Computed values

compound	space group	functional	result
Mg3Mn3(AsO4)4	P2_1/c	r²SCAN+U	ΔEf -2.03 eV per atom
Li2InAlTe4	I-4	r²SCAN+rVV10 shifted to the HSE06 gap	RI (long-wavelength limit) 2.49; high-frequency dielectric constant 6.20; refractive index at 589 nm 2.73; birefringence in the long-wavelength limit 0.014; optical birefringence at 589 nm 0.034; direct absorption onset at α = 1 μm⁻¹ 2.81 eV
Ti2RhAu	P4/mmm	r2SCAN	mean Ti Bader volume 10.4 Å^3; mean Rh Bader volume 20.2 Å^3; mean Au Bader volume 22.4 Å^3
Sc6Sb3As2Se	C2/m	r2SCAN	ωp 3.15 eV; Fermi velocity vF (rms) 6.15 ×10⁵ m/s; bulk resistivity × electron mean free path 31.0 ×10⁻¹⁶ Ω m²; ħω_p,min 2.95 eV; maximum plasma frequency 3.29 eV; resistivity × MFP along the best axis 28.3 ×10⁻¹⁶ Ω m²
Na2AuNpO6	C2/m	r2SCAN	Eg (r2SCAN, no SOC) 0.79 eV
K3YPu2Te6	C2/m	r²SCAN+rVV10 shifted to the HSE06 gap	RI (long-wavelength limit) 2.39; high-frequency dielectric constant 5.71; refractive index at 589 nm 2.65; birefringence in the long-wavelength limit 0.218; optical birefringence at 589 nm 0.433; direct absorption onset at α = 1 μm⁻¹ 2.23 eV
CaAu2Sn2	P4/nmm	r2SCAN	N(EF) with SOC 0.33 per eV per atom
C4H18Cl3GdN6O8	C2/c	r²SCAN + spin-orbit coupling	spin contribution to the magnetization 0.20 T